Calculated properties

RhB in P6_3/mmc, No. 194; TASK (remark: not checked against measurements); ballistic conductance per area (across the (0001) plane) 0.480 ×10¹⁵ S/m²; ballistic conductance per area (across the (10-10) plane) 0.355 ×10¹⁵ S/m²; ballistic conductance per area (across the (11-20) plane) 0.363 ×10¹⁵ S/m²; ballistic conductance per area (across the (10-11) plane) 0.417 ×10¹⁵ S/m²; ballistic conductance per area (mean over all planes) 0.410 ×10¹⁵ S/m²
B2 LuHg, structure optimized with r2SCAN; LAK; ballistic conductance per area (across the (001) plane) 0.546 ×10¹⁵ S/m²; ballistic conductance per area (across the (110) plane) 0.646 ×10¹⁵ S/m²; ballistic conductance per area (across the (111) plane) 0.689 ×10¹⁵ S/m²
Pd2In in Pnma, No. 62, r²SCAN geometry, b < a < c setting; DFT-r2SCAN; ballistic conductance per area (across the (001) plane) 0.673 ×10¹⁵ S/m²; ballistic conductance per area (across the (100) plane) 0.436 ×10¹⁵ S/m²; ballistic conductance per area (across the (010) plane) 0.607 ×10¹⁵ S/m²; ballistic conductance per area (across the (110) plane) 0.551 ×10¹⁵ S/m²; ballistic conductance per area (across the (101) plane) 0.500 ×10¹⁵ S/m²; ballistic conductance per area (across the (011) plane) 0.661 ×10¹⁵ S/m²
fluorite-type CoSi2 in Fm-3m, r2SCAN structure; DFT-HSE06; ballistic conductance per area (across the (001) plane) 0.783 ×10¹⁵ S/m²; ballistic conductance per area (across the (110) plane) 0.801 ×10¹⁵ S/m²; ballistic conductance per area (across the (111) plane) 0.837 ×10¹⁵ S/m²
MgRh6P4 in P-6m2, No. 187, structure optimized with r2SCAN; DFT-PBEsol; ballistic conductance per area (across the (0001) plane) 0.331 ×10¹⁵ S/m²; ballistic conductance per area (across the (10-10) plane) 0.319 ×10¹⁵ S/m²; ballistic conductance per area (across the (11-20) plane) 0.324 ×10¹⁵ S/m²; ballistic conductance per area (across the (10-11) plane) 0.337 ×10¹⁵ S/m²
Ca4Rh3H12 in Im-3m, No. 229, structure optimized with r2SCAN; LAK; ballistic conductance per area (across the (001) plane) 0.321 ×10¹⁵ S/m²; ballistic conductance per area (across the (110) plane) 0.395 ×10¹⁵ S/m²; ballistic conductance per area (across the (111) plane) 0.439 ×10¹⁵ S/m²
V3PN in Cmcm, No. 63; LAK (remark: not checked against measurements); ballistic conductance per area (across the (001) plane) 0.664 ×10¹⁵ S/m²; ballistic conductance per area (across the (100) plane) 0.703 ×10¹⁵ S/m²; ballistic conductance per area (across the (010) plane) 0.491 ×10¹⁵ S/m²; ballistic conductance per area (across the (110) plane) 0.680 ×10¹⁵ S/m²; ballistic conductance per area (across the (101) plane) 0.702 ×10¹⁵ S/m²; ballistic conductance per area (across the (011) plane) 0.610 ×10¹⁵ S/m²
Au2Ga in Cmc21, r2SCAN structure, axes a < c < b; LAK; ballistic conductance per area (across the (111) plane) 0.311 ×10¹⁵ S/m²
La2Rh3Si5 in Ibam, r2SCAN structure, axes c < a < b; DFT-HSE06; ballistic conductance per area (across the (111) plane) 0.324 ×10¹⁵ S/m²
Li2IrGa in F-43m, No. 216, structure optimized with r2SCAN; LAK; ballistic conductance per area (across the (001) plane) 0.748 ×10¹⁵ S/m²; ballistic conductance per area (across the (110) plane) 0.728 ×10¹⁵ S/m²; ballistic conductance per area (across the (111) plane) 0.718 ×10¹⁵ S/m²
Ti3Rh2In3 in P-62m, No. 189, structure optimized with r2SCAN; r²SCAN + SOC; ballistic conductance per area (across the (0001) plane) 0.376 ×10¹⁵ S/m²; ballistic conductance per area (across the (10-10) plane) 0.191 ×10¹⁵ S/m²; ballistic conductance per area (across the (11-20) plane) 0.187 ×10¹⁵ S/m²; ballistic conductance per area (across the (10-11) plane) 0.351 ×10¹⁵ S/m²
NaTl in Cmcm, No. 63, r2SCAN-relaxed structure, c < b < a; r²SCAN + SOC; ballistic conductance per area (across the (111) plane) 0.297 ×10¹⁵ S/m²
Rh6Sn4B in P6_3/mmc, No. 194, structure optimized with r2SCAN; DFT-PBEsol; ballistic conductance per area (across the (0001) plane) 0.291 ×10¹⁵ S/m²; ballistic conductance per area (across the (10-10) plane) 0.175 ×10¹⁵ S/m²; ballistic conductance per area (across the (11-20) plane) 0.176 ×10¹⁵ S/m²; ballistic conductance per area (across the (10-11) plane) 0.188 ×10¹⁵ S/m²
Ca3Au in Pnma, No. 62, r2SCAN-optimized geometry with lattice parameters c < a < b; DFT-r2SCAN; ballistic conductance per area (across the (111) plane) 0.341 ×10¹⁵ S/m²
ZrCl in R-3m, No. 166, structure optimized with r2SCAN; r²SCAN + SOC (remark: without dispersion, so weakly bound layers or chains may lie too far apart; the lattice has imaginary phonons at 295 K in one or more functionals); ballistic conductance per area (across the (0001) plane) 0.00812 ×10¹⁵ S/m²; ballistic conductance per area (across the (10-10) plane) 0.0883 ×10¹⁵ S/m²; ballistic conductance per area (across the (11-20) plane) 0.0884 ×10¹⁵ S/m²; ballistic conductance per area (across the (10-11) plane) 0.0877 ×10¹⁵ S/m²
L12 ZrIr3; TASK (remark: not checked against measurements); ballistic conductance per area (across the (001) plane) 0.914 ×10¹⁵ S/m²; ballistic conductance per area (across the (110) plane) 0.890 ×10¹⁵ S/m²; ballistic conductance per area (across the (111) plane) 0.902 ×10¹⁵ S/m²; ballistic conductance per area (mean over all planes) 0.903 ×10¹⁵ S/m²